Relaxed structures from a DFT study of interstitial O near the interface of amorphous ZrO2 on amorphous Al2O3

They can include metastable forms and reference structures, such as a clean host or a free molecule. Learned potentials proposed many of the starting structures, and made any amorphous part.

A periodic cell (Al52O159Zr40), relaxed in r2SCAN:
251
Lattice="11 0 0 0 11 0 0 0 23.5601" pbc="T T T"
O 0.693 4.498 0.139
Al 3.276 7.12 0.098
Zr 0.013 6.549 0.165
Zr 4.614 2.249 0.432
Zr 1.099 9.456 0.389
O 9.593 3.088 0.514
O 7.08 7.228 0.543
O 2.294 0.142 0.581
O 3.716 5.391 0.559
Zr 8.12 1.772 0.815
O 10.089 8.284 1.045
Zr 8.03 8.908 1.045
Zr 4.474 9.976 1.059
O 1.655 7.538 1.28
O 4.37 7.758 1.431
O 8.597 10.923 1.417
O 7.429 4.958 1.613
O 0.831 1.931 1.663
O 6.309 9.809 1.758
Zr 5.347 5.78 1.889
O 4.331 1.059 1.999
O 4.995 3.656 2.01
O 10.207 5.858 2.116
Zr 10.989 3.795 2.159
O 0.752 9.797 2.396
O 6.953 1.597 2.583
O 3.322 9.858 2.724
Zr 2.076 0.59 2.766
O 1.61 4.311 3.062
Zr 10.627 8.04 3.056
O 8.489 8.919 3.108
Zr 2.959 7.915 3.26
Zr 8.281 5.327 3.417
O 3.927 6.13 3.379
O 6.63 6.684 3.387
Zr 7.423 10.766 3.454
Zr 5.182 2.369 3.596
O 9.487 3.59 3.579
O 1.236 7.046 3.922
O 3.292 1.588 4.119
O 9.078 0.726 4.188
O 6.935 3.904 4.224
O 9.384 6.949 4.399
O 0.976 0.742 4.466
O 6.042 9.552 4.453
Zr 2.651 4.981 4.604
O 4.397 3.899 4.7
Zr 7.452 7.937 4.874
Zr 8.352 2.487 5.027
O 10.898 8.958 4.961
O 6.489 1.418 5.141
O 3.422 8.376 5.169
Zr 10.406 10.828 5.521
O 1.797 3.394 5.641
O 8.457 9.675 5.634
O 7.526 5.964 5.695
Zr 2.337 1.408 5.976
Zr 5.817 4.753 5.983
Zr 10.906 7.147 6.062
Zr 4.772 9.45 6.145
O 1.603 5.917 6.165
O 4.154 0.418 6.29
O 10.038 1.957 6.277
O 10.195 5.171 6.289
O 4.161 5.913 6.448
O 7.722 3.45 6.721
O 6.501 8.305 6.661
O 1.302 10.856 6.772
O 4.874 3.265 7.193
Zr 0.741 4.133 7.22
Zr 5.757 1.423 7.443
O 1.103 8.095 7.448
Zr 8.493 5.248 7.534
O 7.786 0.81 7.643
O 9.374 7.33 7.641
Zr 7.816 9.696 7.576
O 9.925 10.457 7.578
Zr 2.884 6.912 7.672
O 1.575 2.325 7.908
O 5.828 10.358 7.925
O 6.428 5.314 7.963
O 3.759 8.752 7.97
Zr 9.553 1.625 8.251
O 10.013 3.748 8.435
O 1.534 5.478 8.547
Zr 0.749 9.878 8.454
O 4.003 1.021 8.885
Zr 5.112 4.241 9.037
O 6.189 2.435 9.228
O 4.1 6.084 9.44
O 0.006 0.757 9.517
O 8.395 9.291 9.496
Zr 4.314 10.063 9.537
O 8.588 5.6 9.566
O 3.23 3.657 9.738
Zr 2.245 1.79 9.781
O 2.195 10.452 9.812
Zr 9.473 7.454 9.905
O 0.07 8.71 10.043
O 8.927 2.183 10.125
O 5.786 8.507 10.18
O 2.299 7.423 10.33
Zr 2.146 5.333 10.486
O 0.861 3.699 10.628
Zr 9.601 4.075 10.621
O 5.842 10.968 10.68
Zr 5.623 1.902 11.112
O 5.587 4.057 11.082
O 10.656 6.059 11.092
Zr 4.47 7.306 11.116
Zr 7.291 9.623 11.197
O 3.695 1.632 11.444
Zr 10.172 0.885 11.458
O 3.673 9.171 11.453
O 8.465 7.851 11.597
Zr 1.56 8.964 11.579
O 1.286 1.428 11.77
O 8.209 0.353 11.942
O 8.231 4.475 12.144
O 10.187 2.784 12.246
O 3.262 5.887 12.198
O 6.174 6.57 12.226
Al 6.507 4.836 12.303
O 10.938 10.123 12.273
Al 0.906 3.174 12.362
Al 2.748 1.197 12.905
O 6.468 2.114 12.95
Al 10.795 6.275 12.867
O 1.147 7.461 13.034
Al 7.573 7.346 13.117
O 0.729 4.788 13.2
O 6.988 9.098 13.179
O 2.095 10.456 13.445
Al 8.106 1.357 13.52
O 2.226 2.865 13.563
O 4.288 0.579 13.74
O 9.128 6.311 13.684
O 9.845 0.833 13.788
Al 2.754 6.571 13.792
O 3.637 8.152 14.046
Al 0.283 10.713 14.027
O 6.618 4.596 14.065
Al 8.408 4.563 14.141
Al 5.618 1.492 14.391
Al 3.599 9.988 14.426
O 8.636 2.836 14.465
O 7.036 0.444 14.726
O 4.397 5.802 14.651
Al 1.539 4.067 14.837
O 6.784 7.294 14.896
Al 6.838 9.666 14.852
O 0.839 1.178 15.119
Al 10.218 2.139 15.088
O 1.988 5.787 15.24
Al 4.924 7.473 15.153
Al 5.4 4.553 15.326
O 10.55 9.713 15.267
O 10.835 3.837 15.472
O 5.168 9.457 15.457
O 5.222 2.732 15.608
O 8.136 9.155 15.925
O 3.179 10.908 15.927
O 8.439 5.214 15.971
Al 8.188 7.289 16.1
Al 2.191 1.35 16.226
O 2.391 3.189 16.183
O 1.764 8.485 16.285
O 9.987 7.091 16.368
O 9.603 1.235 16.479
Al 0.002 8.535 16.49
Al 9.26 10.435 16.535
Al 10.266 5.199 16.601
O 4.282 7.25 16.814
Al 2.383 6.149 16.968
O 5.848 4.854 17.068
Al 4.341 10.294 17.182
Al 5.533 2.34 17.386
Al 7.641 4.67 17.508
O 0.766 5.458 17.508
O 5.391 0.648 17.622
O 7.259 2.846 17.555
O 1.718 7.74 17.586
O 7.319 7.096 17.668
O 10.393 9.712 17.744
Al 8.534 1.672 17.769
O 8.042 10.994 17.847
O 2.506 1.532 17.938
Al 2.535 3.356 17.983
Al 5.566 7.557 17.979
O 9.589 4.401 18.116
O 3.222 5.096 18.116
O 5.478 9.272 18.175
O 2.942 10.074 18.374
O 4.439 3.1 18.628
Al 4.936 4.916 18.673
Al 6.781 10.288 18.83
Al 2.146 8.713 19.02
O 1.148 3.514 19.137
Al 0.163 5.027 19.193
O 9.146 2.073 19.341
O 7.586 5.104 19.257
Al 2.668 0.508 19.45
O 5.269 6.552 19.367
Al 7.969 6.973 19.446
Al 10.658 10.375 19.377
O 7.586 8.87 19.646
O 0.833 0.624 19.715
O 9.694 6.885 19.659
Al 8.801 3.852 19.79
O 0.643 9.001 19.87
O 1.118 6.249 20.142
O 3.043 7.926 20.247
O 6.664 0.425 20.281
Al 0.952 2.286 20.394
O 2.711 1.985 20.493
O 5.323 4.418 20.486
Al 3.947 3.195 20.604
Al 10.975 7.542 20.601
O 9.427 10.779 20.552
Al 8.237 1.268 20.708
O 10.249 4.256 20.741
O 3.729 10.616 20.755
Al 2.675 6.297 21.022
O 7.816 3.036 21.058
Al 5.7 6.079 21.197
O 7.232 6.978 21.161
O 2.95 4.515 21.352
Al 7.226 8.722 21.362
Al 3.966 8.872 21.443
Al 5.25 0.286 21.457
O 5.037 2.214 21.617
O 5.65 9.374 21.739
Al 6.359 3.456 21.856
O 4.317 6.941 21.976
O 0.401 2.394 22.098
O 0.043 8.048 22.305
Al 9.506 10.613 22.303
O 8.436 0.993 22.483
Al 10.311 3.847 22.55
O 6.373 5.068 22.606
O 8.383 9.276 22.576
O 1.929 6.342 22.666
O 9.383 5.494 22.95
Al 2.458 4.534 23.125
O 3.094 8.919 23.072
O 0.037 10.943 23.065
O 5.065 0.349 23.237
O 2.727 2.762 23.44
Al 1.236 1.519 23.491
O 6.562 2.694 23.512
Al 7.727 5.688 23.549

A periodic cell (Al52O159Zr40, charge +1, net moment 1 μB), relaxed in r2SCAN:
251
Lattice="11 0 0 0 11 0 0 0 23.5601" pbc="T T T"
O 0.684 4.509 0.146
Al 3.256 7.144 0.098
Zr 10.991 6.552 0.169
Zr 4.608 2.252 0.417
Zr 1.083 9.47 0.372
O 9.589 3.076 0.525
O 2.287 0.148 0.579
O 3.695 5.423 0.575
O 6.941 7.242 0.566
Zr 8.119 1.754 0.805
O 10.019 8.264 1.036
Zr 7.967 8.901 1.053
Zr 4.441 9.988 1.066
O 1.604 7.561 1.307
O 4.328 7.79 1.439
O 8.572 10.895 1.419
O 7.45 5.017 1.525
O 0.83 1.929 1.667
Zr 5.367 5.81 1.837
O 6.272 9.825 1.783
O 4.322 1.069 1.992
O 5.017 3.664 1.988
O 10.207 5.847 2.109
Zr 0 3.791 2.153
O 0.704 9.829 2.379
O 6.968 1.596 2.594
O 3.29 9.863 2.748
Zr 2.071 0.598 2.77
Zr 10.613 8.075 3.028
O 1.623 4.306 3.064
O 8.463 8.915 3.113
Zr 8.293 5.329 3.313
Zr 2.948 7.913 3.275
O 3.924 6.14 3.37
O 6.633 6.666 3.393
Zr 7.424 10.763 3.469
Zr 5.199 2.381 3.568
O 9.497 3.595 3.567
O 1.204 7.071 3.947
O 3.313 1.586 4.123
O 9.08 0.736 4.207
O 6.959 3.919 4.202
O 9.374 6.944 4.381
O 0.993 0.745 4.487
O 6.038 9.549 4.467
Zr 2.677 4.966 4.589
O 4.422 3.9 4.697
Zr 7.449 7.918 4.875
O 10.88 8.978 4.942
Zr 8.363 2.513 5.019
O 6.5 1.436 5.159
O 3.424 8.344 5.206
Zr 10.415 10.834 5.516
O 1.81 3.38 5.641
O 8.455 9.675 5.644
O 7.5 5.988 5.754
Zr 2.376 1.413 5.975
Zr 5.838 4.739 5.98
Zr 10.911 7.126 5.99
O 1.591 5.895 6.138
Zr 4.784 9.444 6.152
O 4.187 0.421 6.316
O 10.056 1.988 6.293
O 10.171 5.178 6.302
O 4.156 5.876 6.484
O 7.676 3.465 6.714
O 6.502 8.312 6.676
O 1.364 10.845 6.787
O 4.858 3.24 7.196
Zr 0.718 4.104 7.19
Zr 5.803 1.422 7.418
O 1.067 8.084 7.405
Zr 8.475 5.259 7.551
Zr 2.855 6.915 7.625
Zr 7.848 9.667 7.582
O 9.979 10.447 7.572
O 7.827 0.796 7.662
O 9.33 7.34 7.669
O 1.591 2.319 7.927
O 6.406 5.314 8.012
O 3.748 8.75 7.976
O 5.856 10.359 7.951
Zr 9.597 1.597 8.261
O 10.002 3.735 8.441
Zr 0.817 9.869 8.428
O 1.537 5.437 8.522
O 4.047 1.012 8.945
Zr 5.072 4.226 9.015
O 6.206 2.46 9.222
O 0.053 0.717 9.535
O 4.013 6.144 9.47
O 8.489 9.327 9.517
Zr 4.359 10.022 9.537
O 8.598 5.589 9.599
Zr 2.268 1.764 9.791
O 3.205 3.678 9.783
Zr 9.484 7.435 9.884
O 2.24 10.434 9.854
O 8.984 2.153 10.144
O 2.02 7.498 10.085
O 5.899 8.491 10.146
O 0.128 8.67 10.078
Zr 2.078 5.327 10.469
O 0.845 3.678 10.631
Zr 9.624 4.049 10.623
O 5.822 10.928 10.78
Zr 5.621 1.892 11.081
O 5.575 4.104 11.07
O 10.713 6.044 11.068
Zr 4.723 7.186 11.104
Zr 7.364 9.647 11.202
O 3.693 8.93 11.352
Zr 10.22 0.878 11.474
O 3.71 1.659 11.469
O 8.525 7.861 11.598
Zr 1.579 8.997 11.622
O 1.312 1.432 11.788
O 8.248 0.366 11.942
O 3.225 6.072 12.129
O 8.28 4.422 12.16
O 6.301 6.523 12.231
O 10.218 2.754 12.295
Al 6.57 4.762 12.305
O 10.969 10.113 12.307
Al 0.93 3.178 12.376
Al 2.767 1.239 12.932
O 6.491 2.139 12.913
Al 10.822 6.284 12.853
O 1.149 7.502 13.019
Al 7.665 7.35 13.127
O 0.776 4.814 13.169
O 7.038 9.103 13.17
O 2.152 10.453 13.397
Al 8.133 1.355 13.515
O 2.273 2.921 13.552
O 9.169 6.294 13.663
O 4.292 0.632 13.788
O 9.838 0.755 13.85
Al 2.781 6.652 13.807
O 6.629 4.603 14.068
O 3.652 8.213 14.101
Al 0.328 10.687 14.077
Al 8.431 4.544 14.165
Al 5.648 1.547 14.376
Al 3.635 10.026 14.426
O 8.656 2.812 14.469
O 7.046 0.472 14.711
O 4.407 5.904 14.711
Al 1.564 4.127 14.832
Al 6.889 9.698 14.839
O 6.865 7.305 14.86
O 0.891 1.21 15.047
Al 10.251 2.132 15.07
O 1.951 5.879 15.233
Al 5.018 7.562 15.18
Al 5.41 4.609 15.327
O 10.855 3.845 15.443
O 5.217 9.503 15.446
O 10.766 9.681 15.41
O 5.223 2.789 15.566
O 8.45 5.169 15.943
O 8.187 9.168 15.919
O 3.102 10.859 15.93
Al 8.234 7.256 16.077
Al 2.188 1.384 16.227
O 2.405 3.23 16.167
O 9.995 7.063 16.321
O 9.697 1.246 16.509
Al 10.248 5.171 16.591
Al 9.265 10.463 16.574
Al 10.957 8.49 16.697
Al 2.208 6.337 16.993
O 5.08 7.226 16.953
O 3.678 7.729 16.954
O 5.834 4.742 17.105
Al 4.234 10.271 17.191
Al 5.518 2.564 17.365
O 1.447 7.947 17.4
O 0.704 5.493 17.531
O 5.279 0.806 17.597
O 7.284 2.881 17.611
Al 7.658 4.777 17.569
O 7.535 6.867 17.691
O 7.966 0.104 17.781
Al 8.601 1.754 17.752
O 10.248 9.705 17.843
O 2.434 1.578 17.937
Al 2.506 3.442 17.966
O 3.186 5.256 18.042
O 9.548 4.378 18.111
O 5.486 9.458 18.21
Al 6.105 7.843 18.383
O 2.888 10.121 18.394
O 4.33 3.208 18.612
Al 4.868 5.081 18.643
Al 6.464 10.849 18.588
Al 2.131 8.651 18.869
O 1.139 3.585 19.141
Al 0.125 5.096 19.233
O 9.18 2.013 19.37
O 7.622 5.037 19.389
Al 10.648 10.373 19.433
Al 2.59 0.54 19.464
O 5.394 6.623 19.455
Al 8.095 6.762 19.628
O 7.412 8.482 19.592
O 9.815 6.768 19.726
O 0.766 0.669 19.751
Al 8.818 3.764 19.812
O 0.677 9.009 19.853
O 6.613 0.489 20.246
O 1.162 6.248 20.166
O 3.044 7.93 20.173
Al 0.913 2.354 20.4
O 5.304 4.435 20.448
O 2.67 2.019 20.494
Al 3.92 3.225 20.571
Al 0.068 7.564 20.63
O 9.345 10.667 20.558
Al 8.233 1.218 20.72
O 10.258 4.201 20.754
O 3.688 10.651 20.754
Al 2.7 6.32 21.032
O 7.812 2.982 21.077
Al 5.678 6.053 21.233
Al 7.177 8.646 21.346
O 2.957 4.537 21.37
O 7.321 6.857 21.417
Al 3.919 8.899 21.392
Al 5.207 0.295 21.453
O 4.998 2.223 21.601
O 5.625 9.373 21.662
Al 6.339 3.425 21.84
O 4.295 6.958 21.973
O 0.396 2.4 22.123
O 0.045 8.093 22.322
Al 9.474 10.544 22.318
O 8.421 0.938 22.485
Al 10.302 3.842 22.573
O 6.257 5.006 22.648
O 8.318 9.227 22.571
O 1.912 6.365 22.675
O 9.372 5.504 22.934
Al 2.453 4.552 23.132
O 3.069 8.93 23.051
O 0.008 10.933 23.056
O 5.046 0.336 23.227
Al 7.666 5.794 23.386
Al 1.239 1.532 23.491
O 6.562 2.643 23.493
O 2.72 2.78 23.456

A periodic cell (Al52O159Zr40, charge +1, net moment 1 μB), relaxed in r2SCAN:
251
Lattice="11 0 0 0 11 0 0 0 23.5601" pbc="T T T"
Al 7.728 5.675 0.012
Al 3.273 7.148 0.104
O 0.68 4.519 0.164
Zr -0.001 6.561 0.203
Zr 4.602 2.299 0.448
Zr 1.065 9.48 0.401
O 3.73 5.417 0.547
O 2.272 0.158 0.58
O 9.565 3.104 0.554
O 7.032 7.199 0.568
Zr 8.088 1.782 0.813
O 10.034 8.29 1.047
Zr 7.976 8.904 1.032
Zr 4.444 10.009 1.058
O 1.607 7.56 1.313
O 4.345 7.788 1.436
O 8.573 10.916 1.36
O 7.418 4.946 1.623
O 0.819 1.944 1.676
O 6.276 9.822 1.76
Zr 5.348 5.815 1.903
O 4.302 1.086 1.997
O 4.991 3.678 2.02
O 10.184 5.859 2.118
Zr 10.985 3.799 2.186
O 0.711 9.831 2.398
O 6.931 1.589 2.563
O 3.292 9.873 2.723
Zr 2.072 0.612 2.777
O 1.615 4.325 3.064
Zr 10.605 8.069 3.053
O 8.46 8.928 3.098
Zr 2.939 7.932 3.279
Zr 8.277 5.326 3.43
O 3.913 6.152 3.381
O 6.621 6.684 3.399
Zr 7.41 10.766 3.466
Zr 5.188 2.376 3.6
O 9.495 3.603 3.608
O 1.21 7.061 3.949
O 3.312 1.584 4.136
O 9.081 0.726 4.17
O 6.938 3.89 4.226
O 9.38 6.961 4.397
O 0.984 0.761 4.474
O 6.037 9.55 4.463
Zr 2.664 4.978 4.608
O 4.406 3.908 4.701
Zr 7.455 7.939 4.878
Zr 8.364 2.48 5.032
O 10.896 8.968 4.958
O 6.505 1.4 5.125
O 3.417 8.391 5.179
Zr 10.418 10.836 5.512
O 1.807 3.388 5.641
O 8.459 9.684 5.624
O 7.541 5.95 5.685
Zr 2.361 1.408 5.989
Zr 5.829 4.754 5.984
Zr 10.937 7.137 6.032
O 1.626 5.907 6.174
Zr 4.78 9.446 6.161
O 4.175 0.417 6.321
O 10.052 1.947 6.274
O 10.218 5.165 6.288
O 4.18 5.917 6.452
O 7.724 3.437 6.722
O 6.513 8.298 6.666
O 1.336 10.843 6.762
O 4.883 3.252 7.188
Zr 0.761 4.12 7.223
Zr 5.791 1.42 7.443
O 1.108 8.077 7.449
Zr 8.513 5.229 7.525
O 7.816 0.797 7.636
O 9.381 7.319 7.627
Zr 7.843 9.684 7.567
O 9.962 10.449 7.568
Zr 2.898 6.903 7.682
O 1.619 2.312 7.916
O 5.857 10.352 7.939
O 6.447 5.308 7.965
O 3.773 8.748 7.986
Zr 9.586 1.598 8.25
O 10.04 3.716 8.425
Zr 0.798 9.873 8.445
O 1.553 5.46 8.56
O 4.074 1.032 8.938
Zr 5.122 4.231 9.022
O 6.239 2.444 9.214
O 4.114 6.068 9.417
O 0.05 0.732 9.52
O 8.466 9.284 9.473
O 8.643 5.565 9.554
Zr 4.361 10.057 9.55
Zr 2.276 1.782 9.8
O 3.243 3.65 9.77
Zr 9.555 7.426 9.843
O 2.246 10.44 9.822
O 8.968 2.155 10.122
O 0.121 8.718 10.051
O 5.832 8.488 10.167
O 2.332 7.409 10.325
Zr 2.136 5.321 10.503
O 0.868 3.652 10.631
Zr 9.626 4.033 10.608
O 5.886 10.942 10.721
O 10.741 6.021 11.05
Zr 5.634 1.891 11.075
O 5.597 4.062 11.066
Zr 4.501 7.271 11.073
Zr 7.36 9.592 11.153
Zr 10.23 0.826 11.458
O 3.72 1.614 11.468
O 8.522 7.772 11.51
O 3.728 9.131 11.475
Zr 1.61 8.953 11.58
O 1.318 1.399 11.785
O 8.271 0.332 11.921
O 8.245 4.457 12.136
O 3.295 5.897 12.218
O 10.2 2.718 12.273
Al 6.52 4.83 12.284
O 6.198 6.579 12.252
O 10.985 10.084 12.32
Al 0.917 3.136 12.365
Al 10.834 6.248 12.828
Al 2.775 1.195 12.93
O 6.506 2.103 12.906
O 1.161 7.441 13.015
Al 7.701 7.304 13.056
O 7.222 9.072 13.136
O 0.754 4.761 13.182
Al 8.154 1.351 13.477
O 2.157 10.452 13.461
O 2.242 2.862 13.573
O 9.194 6.263 13.65
O 4.294 0.645 13.817
Al 2.731 6.577 13.8
O 9.847 0.736 13.861
O 6.612 4.563 14.045
Al 8.415 4.532 14.109
O 3.55 8.138 14.134
Al 0.34 10.655 14.074
Al 5.669 1.54 14.375
Al 3.682 9.99 14.425
O 8.666 2.813 14.451
O 7.082 0.485 14.712
O 4.411 5.863 14.717
Al 6.974 9.719 14.749
Al 1.537 4.064 14.823
O 6.926 7.212 14.81
Al 5.118 7.523 14.87
O 0.873 1.172 15.103
Al 10.237 2.101 15.081
O 5.309 9.375 15.108
O 1.93 5.807 15.242
Al 5.415 4.578 15.32
O 10.781 9.657 15.424
O 10.846 3.808 15.473
O 5.237 2.761 15.614
O 8.426 5.169 15.947
O 8.202 9.151 15.885
O 3.188 10.855 15.968
Al 8.242 7.266 16.057
Al 2.195 1.365 16.217
O 2.393 3.195 16.188
O 9.994 7.047 16.332
O 9.669 1.227 16.517
Al 10.211 5.141 16.576
Al 9.266 10.441 16.564
Al 10.967 8.471 16.703
O 5.013 7.361 16.769
Al 2.11 6.244 16.974
O 5.829 4.835 17.093
O 3.732 7.504 17.087
Al 5.514 2.524 17.412
O 1.477 7.906 17.407
Al 7.642 4.69 17.522
O 0.643 5.474 17.541
Al 4.075 10.605 17.46
O 7.265 2.877 17.573
Al 8.542 1.7 17.741
O 7.518 7.04 17.714
O 7.934 0.06 17.754
O 5.321 0.837 17.811
O 10.25 9.692 17.85
O 2.539 1.514 17.945
Al 2.528 3.4 17.973
O 3.16 5.252 18.032
O 5.301 9.479 18.039
O 9.527 4.355 18.108
Al 6.039 7.94 18.326
O 2.722 10.128 18.491
O 4.331 3.241 18.619
Al 4.857 5.083 18.651
Al 6.551 10.596 18.704
Al 2.028 8.624 18.931
O 1.137 3.565 19.102
Al 0.114 5.068 19.227
O 9.131 2.002 19.347
O 7.583 5.034 19.312
O 5.341 6.684 19.336
Al 10.601 10.392 19.443
Al 8.06 6.754 19.498
O 7.201 8.924 19.451
Al 2.504 0.554 19.574
O 9.76 6.799 19.691
O 0.7 0.716 19.772
Al 8.795 3.76 19.78
O 0.593 9.009 19.896
O 1.115 6.254 20.17
O 2.993 7.949 20.208
O 6.597 0.475 20.298
Al 0.847 2.411 20.426
O 5.244 4.524 20.449
O 2.618 2.064 20.52
Al 3.884 3.263 20.596
O 9.301 10.682 20.568
Al 8.191 1.244 20.72
O 10.265 4.152 20.729
Al 10.992 7.55 20.657
O 3.651 10.686 20.786
O 7.764 3.007 21.024
Al 2.667 6.333 21.049
O 7.265 7.066 21.1
Al 5.708 6.148 21.183
Al 7.149 8.826 21.244
O 2.899 4.552 21.373
Al 3.887 8.918 21.421
Al 5.18 0.344 21.473
O 4.985 2.28 21.592
O 5.573 9.416 21.707
Al 6.33 3.489 21.828
O 4.297 6.977 21.951
O 0.373 2.413 22.157
O 0.008 8.06 22.338
Al 9.445 10.597 22.342
O 8.426 1.016 22.479
O 6.42 5.112 22.532
O 8.276 9.281 22.544
Al 10.295 3.849 22.603
O 1.915 6.379 22.694
O 9.376 5.49 22.93
O 0.004 10.931 23.045
Al 2.443 4.562 23.149
O 3.057 8.937 23.069
O 5.052 0.398 23.243
Al 1.234 1.543 23.509
O 6.545 2.737 23.485
O 2.713 2.791 23.461
